First-principles data

[DD-r²SCAN] hexagonal GaN, N-site vacancy complexed with Zn replacing Ga, net magnetization 1 μB (q = +1), 0 μB (q = 0) (remark: one charge is never the lowest (negative U); from an extrapolated curve; such barriers missed their lab check, and real ones can be far lower): ΔEb for hole capture, q = 0 (classical, from potential energy curves along the configuration coordinate) = 0.02 eV
[B3LYP-D4/C-PCM with 12 explicit outer waters] [Co(H3SiO4)(OH)(H2O)4]⁺ in aqueous solution, octahedral, singlet, ligand bound by 1 O, protonated at O ×3; ligand, in any protonation state: silicate: mean Co–O_ligand bond distance = 1.888 Å, mean Co–O(hydroxido) bond length = 1.886 Å, mean Co–O(aqua) distance = 1.957 Å, count of donated hydrogen bonds to outer-sphere water = 10, H-bond count with outer waters (solute as acceptor) = 6
[DD-r²SCAN + one-dimensional multiphonon theory with HSE06 coupling] w-AlN, As replacing N, net magnetization 1 μB (q = +1), 0 μB (q = 0) (remark: from an extrapolated curve; such values missed their lab check badly, and real capture can be far faster): direct multiphonon hole capture cross-section at 300 K, charge state 0 = 8.4e-17 cm²
[ωB97X-D3(BJ)] product complex of the gas-phase ligand exchange Mo(CH2CHCH2)Cp(CO)2 + SiH2I2 → MoCpI(CO)2 + SiH2ICH2CHCH2, in the singlet electronic state: Si-C internuclear distance for the bond formed in going from reactants to products = 1.87 Å, silicon-carbon bond order from Mayer analysis for the bond that the reaction forms = 1.05
[r²SCAN on r²SCAN+rVV10 geometries] adsorbate-free Ta (110) facet, Cl atom (in Cl3Ta; bonded to Ta, and to 3 Ta of the surface; one of 2 alike) of reacted TaCl5 (split into Cl3Ta (on Ta) and 2 × Cl (on Ta)), adsorbate coverage of 0.81 per nm² (remark: other products may be lower): ground-state Bader charge of Cl = -0.75 e, Cl Bader charge (core-hole state, incl. hole charge) = -0.22 e, adsorbate's uptake of Bader electrons in response to core ionisation (overstates the charge transfer) = 0.68, difference between the highest and lowest initial-state Cl 2p3/2 shifts of like atoms = 0.11 eV
[r²SCAN with half a core hole] amorphous In-Zn oxide (In:Zn = 5:1), hydroxyl's O at interstitial H (charge +1) (remark: such values missed their lab check; a learned potential made the glass; some sites include a lasting rearrangement of the glass): shift in the centre of gravity of the O K-edge absorption with respect to the same atom in the absence of the defect, mean across 28 sites = 1.52 eV, shift in the centre of gravity of the O K-edge absorption with respect to the same atom in the absence of the defect, minimum across 28 sites = 1.06 eV, O K-edge XAS center-of-mass shift relative to the same atom with no defect (top of the range over 28 sites) = 1.94 eV, 1σ(ΔE_centroid) for O K-edge absorption over 28 sites = 0.22 eV, shift in the centre of gravity of the O K-edge absorption with respect to the same atom in the absence of the defect, mean across the 6 sites with 2 In and 1 Zn bonded neighbours = 1.42 eV, O K-edge XANES centre-of-gravity shift relative to the defect-free host at the same atom, averaged over the 17 sites coordinated by 3 In = 1.54 eV
[LAK on r²SCAN geometries] amorphous In-Ga oxide (In:Ga = 1:2), In atom (bonded to 5 O and 1 H; to 6 O without the defect; 2.09 Å from the defect) at interstitial H (charge -1; as H on metal; nearest metals Ga at 1.8 Å, In at 2.1 Å, In at 2.4 Å, In at 3.3 Å and Ga at 3.5 Å) (remark: such values missed their lab check, which had only other elements; a learned potential made the glass; usually not the lowest form at this charge; includes a lasting rearrangement of the glass): indium-115 quadrupolar coupling C_Q = -229 MHz
[r2SCAN meta-GGA] zinc blende AlN with Ga on 8.33% of the cation sites and Gd on 8.33% of the cation sites, stress-free, one quasi-random Al40Ga4Gd4N48 cell (remark: not checked against measurements): energy relative to the wurtzite-type (B4) structure = 49.2 meV per formula unit